Simulation summary

According to mBEEF, AlNiCo2 in P4/mmm, #123 (-3% uniaxial strain along [110]) has a net magnetic moment μ of 0.74 μB per atom.

At the HISS level, Ni5Fe in P-62m, #189 shows a net magnetic moment μ of 1.24 μB per atom.

At the DFT (PBEsol) level, Co4Al3Ge in P4/mmm (-3% biaxial strain in the (001) plane) shows a net magnetic moment μ of 0.08 μB per atom.

At the HSE06 hybrid DFT level, In2Ti6ON in Fm-3m, #225 shows a net magnetic moment μ of 0.60 μB per atom.

According to LDA+U, NdCsS2 in P63/mmc, #194 (at 3 GPa) has a net magnetic moment μ of 0.75 μB per atom.

According to optB88-vdW+SOC, AgPtCoSc in Pmmm, #47 has a net magnetic moment μ of 0.18 μB per atom.

At the r2SCAN meta-GGA level, TiN in P-6m2 shows a net magnetic moment μ of 0.38 μB per atom.

At the AM05 level, SnMn2YSi in Cmcm, #63 shows a net magnetic moment μ of 1.09 μB per atom.